{"formula": "S5Se3Sn3Ti", "sg": "P3m1", "xc": "PBEsol+DMFT", "largest paramagnetic-state d-shell local moment at long times [Bohr magnetons]": 0.000, "maximum short-time (τ = 0) d-shell moment [Bohr magnetons]": 1.425}
{"formula": "MgSe2Zn", "sg": "P-4m2", "case": "[100], [001] shear strain component = +0.75%", "xc": "GW (G₀W₀@HSE06)", "computed E_g [eV]": 3.57}
{"formula": "Cd3GaIn2Sr2Zn2", "sg": "C2", "xc": "DFT-PBEsol", "remark": "without LO-TO splitting", "maximum zone-center phonon frequency (no LO-TO splitting) [cm-1]": 195}
{"formula": "In4AlAsSb4", "sg": "R3m", "xc": "PBEsol+D3(BJ)", "remark": "doubtful: it includes the strain energy of another functional's geometry", "formation energy [eV atom⁻¹]": 0.00}